Computed values

ZnLiNaO₂ (#12)
functional: r2SCAN meta-GGA
average volume per atom: 11 Å³/atom

B2 RuAl (Pm-3m), Cr substituting for Al, 1 in 16
functional: DFT (PBEsol)
near-Fermi-level density of states (DOS, window half-width ≈ 0.4 eV): 0.778 states/eV per atom

Mo₂TiWSe₇S (#1), middle pair
functional: rev-vdW-DF2
remark: doubtful: it includes the strain energy of another functional's geometry
pair interaction energy (negative = attractive): 0.035 eV

Co₅Ge₃ (#193)
functional: r2SCAN meta-GGA
near-Fermi-level density of states (DOS, window half-width ≈ 0.4 eV): 0.653 states/eV per atom
near-E_F spin polarization: -50.74 %
maximum local spin moment: 1.284 μB